* LiInMo₂O₈ (C2/c, No. 15): r²SCAN hole-polaron mass m_pol 10 m₀
* Mn₃Ni₄Al (I4/mmm, No. 139): r2SCAN with spin–orbit coupling magnetic anisotropy constant K -0.36 MJ/m³, anisotropy energy E_ani -0.032 meV per magnetic atom
* Sr2Bi2O2S3 (C2/m), S on O's site: r2SCAN with HSE06 band edges (remark: further charges may be stable) (+2/0) transition level above the valence band 0.39 eV
* Zr₂Ni₂GaSb (I4̄2d, No. 122): GW (G0W0@r2SCAN) calculated energy gap 0.8 eV
* La₆CoIrIn₂ (I4/mmm, No. 139): r²SCAN magnitude of CQ(Ir) 135 MHz, highest nuclear quadrupole resonance frequency of iridium 67.4 MHz
* UHf₂Se₆ (C2/m, No. 12): HSE06 calculated min. direct gap 1.39 eV
* LaCuSi (P6₃/mmc, No. 194), holes: HSE06 with spin–orbit coupling thermopower S with 1e+21 carriers/cm³ at 900 K -13 μV/K
* K₂PmBiSe₄ (P2/m, No. 10): r2SCAN+rVV10 (remark: 4f levels left out) calculated Eg (with SOC) 1.72 eV, calculated smallest same-k valence-to-conduction gap with SOC 1.72 eV
* monoclinic AlNbO₄, interstitial Nb (Nbᵢ), at the chemical potential limit most favorable to the defect: r2SCAN with HSE06 band edges midgap formation energy -0.24 eV
* C₂₈H₃₂O₄S₂ (P1̄, No. 2): r2SCAN+rVV10 shifted to the HSE06 gap direct optical absorption coefficient α at λ = 589 nm 13 per μm, photovoltaic efficiency limit of a 0.5 μm film from direct optical transitions 23.8 %
* 4H SiC(0001)A with a BaPd(010) overlayer: r2SCAN+rVV10 with HSE06 band edges (remark: this method failed a lab check: a barrier's change between two metals on one substrate) n-type SBH 1.02 eV, p-type SBH 2.12 eV
* FePd₁₄Al (P4/mmm, No. 123): r2SCAN with spin–orbit coupling magnetic anisotropy constant K -0.36 MJ/m³, anisotropy energy E_ani -0.53 meV per magnetic atom